Calculated properties

* molybdenum mononitride (MoN) [Pnma, No. 62], Br hopping between interstitial positions, at rest Br takes a site of N and pushes that atom out, in the fastest direction, along [010]: r²SCAN+rVV10 + harmonic transition-state theory on rescaled r²SCAN geometries and vibrations (remark: not checked against measurements; the small cell strains the interstitial, raising its energy; the small cell strains the saddle, raising its energy; the barrier along one axis is at rougher settings; one hop wasn't confirmed by a DFT saddle, so a barrier may be higher; a lower path may have been missed; most of the impurity would be trapped at vacancies, so a measured diffusivity would be lower) log10 of the diffusion coefficient in m²/s at 100 °C -73.1, log10 of the diffusion coefficient in m²/s at 400 °C -43.7, log10 of the diffusion coefficient in m²/s at 800 °C -30.1, diffusion Ea (local Arrhenius slope, 400 °C) 4.88 eV, common logarithm of the diffusion frequency factor D₀ in m²/s at 400 °C -7.2